{"compound": "SrRuGa3", "space_group": "I4mm", "method": "PBEsol", "remark": "without LO-TO splitting", "top optical phonon [cm-1]": 243}
{"compound": "Zr4Ta", "space_group": "P-1", "method": "rev-vdW-DF2", "density of states within about 0.4 eV of the Fermi level [states/eV per atom]": 1.562}
{"compound": "SrAg2S2", "space_group": "P-3m1", "method": "r2SCAN", "volume [Å³/atom]": 22.3}
{"compound": "Li2AlO2F", "space_group": "P-3m1", "method": "TASK", "computed smallest direct gap [eV]": 9.680}